{"formula": "a-InGaZnO4 obtained at a quenching rate of 270 K ps⁻¹", "case": "O atom (bonded to 2 In and 2 Ga; 3.80 Å from the defect) at interstitial H (charge +1; as a hydroxyl; nearest metals Zn at 2.4 Å, Zn at 2.5 Å, Zn at 2.6 Å, Ga at 2.6 Å and In at 2.6 Å)", "xc": "HSE06 on r2SCAN geometries", "remark": "such values missed their lab check; a learned potential made the glass", "C_Q(¹⁷O) [MHz]": 3.34}